DFT results

Crystal, Space group, Case, Theory, Result
MgZn3O4, "Pmm2, no. 25", pressure: 20 GPa, PBEsol, lowest optical phonon at the zone centre (negative if imaginary) 74.36 cm⁻¹; mean electronic relative permittivity 4.211; long-wavelength refractive index (mean over directions) 2.052
ScAlO3, R3c, -, r²SCAN, lowest optical phonon at the zone centre (negative if imaginary) 241.9 cm⁻¹
La2CuS4, "I4/mmm, no. 139", -, SevenNet-0 (machine-learned potential), lowest optical phonon at the zone centre (negative if imaginary) -78.81 cm⁻¹
wurtzite indium arsenide, "P63mc, no. 186", "-4.5% (0001) biaxial strain, out-of-plane dimension fixed", PBE, lowest optical phonon at the zone centre (negative if imaginary) 33.89 cm⁻¹
NiAgIn, "P3m1, no. 156", -, SevenNet-0 (machine-learned potential), lowest optical phonon at the zone centre (negative if imaginary) 52.84 cm⁻¹
Sb2SeTe2, -, "two-dimensional crystal, in-plane εxx = εyy = +4.8%", PET-MAD-S 1.6 (machine-learned potential), lowest optical phonon at the zone centre (negative if imaginary) 39.92 cm⁻¹
Ba2ZrSnO6, P4/mmm, -, PBEsol, lowest optical phonon at the zone centre (negative if imaginary) 83.27 cm⁻¹; mean electronic relative permittivity 4.769; long-wavelength refractive index (mean over directions) 2.184; birefringence (extraordinary less ordinary index) 0.005
hcp ruthenium, "P63/mmc, no. 194", -, GFN1-xTB (tight binding), lowest optical phonon at the zone centre (negative if imaginary) 159.3 cm⁻¹
Sr3HfZrO7, "I4mm, no. 107", -, CHGNet 0.3.0 (machine-learned potential), lowest optical phonon at the zone centre (negative if imaginary) -88.51 cm⁻¹
copper(I) chloride, -, two-dimensional crystal, PBE, lowest optical phonon at the zone centre (negative if imaginary) 52.69 cm⁻¹
RhCuAl2, "P4/mmm, no. 123", ε_biax = -2% in the (001) plane, PBEsol, lowest optical phonon at the zone centre (negative if imaginary) 133.4 cm⁻¹
AgCuCl2, "P3m1, no. 156", -, PET-OMat-S (machine-learned potential), lowest optical phonon at the zone centre (negative if imaginary) 21.82 cm⁻¹
L12 Pd3Fe, -, -, MACE-MPA-0 (machine-learned potential), lowest optical phonon at the zone centre (negative if imaginary) 130.5 cm⁻¹
Hg5S4Se, "I-4m2, no. 119", -, PET-OMat-S (machine-learned potential), lowest optical phonon at the zone centre (negative if imaginary) 22.53 cm⁻¹
MoWS4, "P-6m2, no. 187", -, PBE+D3(BJ), lowest optical phonon at the zone centre (negative if imaginary) 32.71 cm⁻¹
CuAl2-type Zr2Fe, -, uniaxial strain ε = +1.5% along [100], PBEsol, lowest optical phonon at the zone centre (negative if imaginary) 73.19 cm⁻¹